* TlVF8 in #38, +2% [001] uniaxial strain, lateral dimensions fixed: GGA-PBEsol (remark: doubtful) mh* (harmonic average over directions) 0.915 mₑ
* MgAl2Se2Te2 in C2: r²SCAN calculated Eg (direct) 2.470 eV
* Fe2Pd3Pt2Ni in #38, -1.5% uniaxial strain parallel to [010]: GGA-PBEsol atomic volume 13.4 Å³ per atom
* TiW6Al in #166: PET-OMat-S (machine-learned potential) VRH shear modulus G 78.36 GPa, aggregate Young's modulus Y (VRH) 212.2 GPa, second-order elastic constant C11 365.5 GPa, second-order elastic constant C12 197.6 GPa, second-order elastic constant C13 165.9 GPa, second-order elastic constant C33 395.4 GPa
* Ba2HfZrF12 in #21: HSE atomic volume 15.0 Å³ per atom
* LiSbSe2 in #166: vdW-DF3-opt1 electron band mass 0.18 mₑ
* Al6NP4As in P3m1: MACE-MPA-0 (machine-learned potential) VRH shear modulus G 36.76 GPa, aggregate Young's modulus Y (VRH) 97.53 GPa, second-order elastic constant C11 134.2 GPa, second-order elastic constant C12 71.07 GPa, second-order elastic constant C13 62.15 GPa, second-order elastic constant C33 191.5 GPa
* K2ZrTaO6 in #225: r²SCAN cell parameter a 8.174 angstrom, mass per unit volume 5.429 g/cm^3, average nearest-neighbor distance ⟨dNN⟩ 2.179 angstrom, distance from oxygen to the closest atom in its first coordination shell 1.988 angstrom, distance from O to its farthest first-shell neighbor 2.099 angstrom
* Fe5Hg in Cmmm: MACE-MPA-0 (machine-learned potential) softest optical mode frequency at q = 0 (negative if unstable) 67.00 cm⁻¹
* CsRbLi2GeO4 in #2, using the CsRbLi2SiO4 cell parameters: HSE calculated Eg (direct) 5.859 eV
* VPt2SSe5 in P3m1, spins ferromagnetic: r2SCAN+rVV10 (remark: doubtful: it includes the strain energy of another functional's geometry) formation enthalpy -0.55 eV/atom
* Zr2WSi2 in #127: r²SCAN reflectance at 589 nm 51.41 %, n(589 nm) 3.596, extinction coefficient k at 589 nm 2.912, n(193 nm) 2.399, extinction coefficient k at 193 nm 2.166
* Ta2W3N5 in #38, (001) in-plane biaxial strain of +2%: v2-sregTM calculated E_gap 0.00 eV
* LiBa4Bi3O12 in Im-3m: HSE (remark: doubtful: two programs disagree under PBEsol) mass per unit volume 7.484 g/cm^3
* Ti2Zn3Al3 in #47: r²SCAN atomic volume 14.9 Å³ per atom
* W2AlPt in #47: RPA@r2SCAN formation enthalpy -0.14 eV/atom